Calculated properties

crystal & space group & case & method & magnetic moment on the V atom [μ_B] & V_rel [Å3] & nearest V–Ta separation [Å] & nearest V–Al separation [Å] \\
\hline
Ta2AlC & P63/mmc, #194 & vanadium-on-Al substitution & r2SCAN & 1.30 & 1.3 & 2.86 & 3.01 \\